First-principles data

Bi1 Br6 Fr2 Na1 in Fm-3m, #225 by r²SCAN+rVV10 → number of 6s electrons per bismuth atom in filled states 2.0, normalized first moment of the occupied Bi 6s projected density of states about the VBM -9.14 eV, number of 6p electrons per bismuth atom in filled states 2.0, number of 4p electrons per bromine atom in filled states 5.6, normalized first moment of the occupied Br 4p projected density of states about the VBM -1.21 eV
Ni9 Sb2 Sc1 in P4/mmm, #123 by r2SCAN → 11 component of the elastic stiffness tensor in Voigt notation 278 GPa, 12 component of the elastic stiffness tensor in Voigt notation 123 GPa, 13 component of the elastic stiffness tensor in Voigt notation 140 GPa, 33 component of the elastic stiffness tensor in Voigt notation 255 GPa, 44 component of the elastic stiffness tensor in Voigt notation 102 GPa, 66 component of the elastic stiffness tensor in Voigt notation 85.8 GPa
LaYSc6 in P-6m2 by r2SCAN → lanthanum 5d density of states at the Fermi energy per eV per lanthanum atom 0.93, lanthanum 4f density of states at the Fermi energy per eV per lanthanum atom 0.14, yttrium 4d density of states at the Fermi energy per eV per yttrium atom 0.95, scandium 3d density of states at the Fermi energy per eV per scandium atom 0.99
Ge1 S1 Se1 in Pmm2, #25 by r²SCAN+rVV10 → distance between the nearest germanium and sulfur atoms 2.25 angstrom, distance between the nearest germanium and selenium atoms 2.36 angstrom
Ac1 O6 Sc1 U1 in P-31c, #163 by r2SCAN → distance between the nearest uranium and oxygen atoms 2.08 angstrom, distance between the nearest scandium and oxygen atoms 2.11 angstrom, distance between the nearest actinium and oxygen atoms 2.55 angstrom
K2 Np3 O14 Se2 in P-1, #2 by r2SCAN → formation energy -2.35 eV per atom
Ni1 Rh1 Sn4 in I4/mcm, #140 by r2SCAN → DOS at EF with SOC 0.38 per eV per atom
Ag5 Pd6 Sn1 in P2/m, #10 by r2SCAN → palladium 4d density of states at the Fermi energy per eV per palladium atom 0.16, silver 4d density of states at the Fermi energy per eV per silver atom 0.047, tin 5s density of states at the Fermi energy per eV per tin atom 0.062, tin 5p density of states at the Fermi energy per eV per tin atom 0.35
Ca3 Ga4 Ge4 in C2/m, #12 by r2SCAN → cell volume per atom 21.9 Å3/atom
Si2 Tc2 Th1 in I4/mmm, #139 by r2SCAN → colour parameter L* 69, colour parameter a* 3, yellowness (b*) -3, C* value in CIELAB color space 4
CaAlGe in Pnma by r2SCAN → Re εr at 633 nm wavelength 3.6, dielectric loss factor ε″ at 633 nm wavelength 17
C7H7N3OS in P-1, #2 by r²SCAN+rVV10 → electric field gradient (EFG) Vzz at oxygen nuclei -12.8 ×10²¹ V/m², ηQ(O) 0.69, absolute value of eQV_zz/h at the oxygen nucleus 7.93 MHz, highest nuclear quadrupole resonance frequency of oxygen 2.21 MHz, electric field gradient (EFG) Vzz at sulfur nuclei 15.7 ×10²¹ V/m², ηQ(S) 0.60
YRhGa3Ge in I4mm by r2SCAN → absorption cross section per unit volume of a small sphere in water from 400 to 700 nm 14 μm²/μm³, absorption cross section per unit volume of a small sphere in water from 700 to 1350 nm 5.2 μm²/μm³
Ga1 Pt1 Th1 in P-62m, #189 by r2SCAN → number of 4s electrons per gallium atom in filled states 1.1, centroid of the occupied Ga 4s PDOS (EF = 0) -6.53 eV, number of 4p electrons per gallium atom in filled states 2.1, centroid of the occupied Ga 4p PDOS (EF = 0) -2.84 eV
LuHCl in R-3m by r²SCAN+rVV10 → average net Bader charge per Lu atom 1.65 e, average net Bader charge per H atom -0.90 e, average net Bader charge per Cl atom -0.76 e
Mg8 Sn1 Zn2 in C2/m, #12 by r2SCAN → electric field gradient (EFG) Vzz at zinc nuclei 1.83 ×10²¹ V/m², ηQ(Zn) 0.52, absolute value of eQV_zz/h at the zinc nucleus 5.41 MHz, highest nuclear quadrupole resonance frequency of zinc 1.55 MHz, electric field gradient (EFG) Vzz at tin nuclei 4.05 ×10²¹ V/m², ηQ(Sn) 0.04
Cr1 Gd1 O6 Po1 in P-31c, #163 by r²SCAN shifted to the HSE06 gap → long-wavelength refractive index 2.44, optical dielectric constant 5.96, optical constant n at 589 nm 3.28, birefringence Δn at long wavelengths 0.545, birefringence value (Δn) at λ = 589 nm 1.475, photon energy at which the direct absorption coefficient reaches 1 μm⁻¹ 2.07 eV
La2 S5 Zr1 in Pnma, #62 by r2SCAN → 44 component of the elastic stiffness tensor in Voigt notation 55.4 GPa, 55 component of the elastic stiffness tensor in Voigt notation 29.9 GPa, 66 component of the elastic stiffness tensor in Voigt notation 51.3 GPa
Ga1 In2 Te4 in I-42m, #121 by r²SCAN+rVV10 → number of 5s electrons per indium atom in filled states 1.3, centroid of the occupied In 5s PDOS (EF = 0) -6.08 eV, number of 5p electrons per indium atom in filled states 1.6, number of 4s electrons per gallium atom in filled states 1.2, centroid of the occupied Ga 4s PDOS (EF = 0) -8.03 eV, number of 4p electrons per gallium atom in filled states 1.9
I4 Li1 Y1 in C2/m, #12 by r²SCAN+rVV10 → effective electron mass in the b direction 0.34 mₑ
C10H9N3OS in P-1, #2 by r²SCAN+rVV10 shifted to the HSE06 gap → photon energy at which the direct absorption coefficient reaches 1 μm⁻¹ 3.78 eV, theoretical blueshift of the absorption onset from the bandgap 0.10 eV, photon energy at which the direct absorption coefficient reaches 10 μm⁻¹ 3.89 eV, linear absorption coefficient (direct transitions, 589 nm) 0.00 per μm, maximum theoretical PV efficiency for a 0.5-micrometer-thick absorber (direct absorption only) 0.4 %
Ga4 Ir1 Rh2 Y1 in R-3m, #166 by r2SCAN → Re εr at 633 nm wavelength 2.1, dielectric loss factor ε″ at 633 nm wavelength 16
Bi3 Rb1 S5 in Pnma, #62 by r²SCAN+rVV10 → hull distance 0.0 meV/atom, cohesive energy per atom 3.33 eV per atom, mass density 5.75 g cm⁻³, heat of formation with spin-orbit effects included -0.568 eV per atom
Ge2 La1 Pt2 in P2_1/c, #14 by r2SCAN → plasma energy 3.43 eV, Fermi-surface rms average of vF 4.91 ×10⁵ m/s, ρ·λ 21.2 ×10⁻¹⁶ Ω m², lowest plasma frequency ωp 1.68 eV, maximum plasma frequency 4.73 eV, resistivity × MFP along the best axis 11.5 ×10⁻¹⁶ Ω m²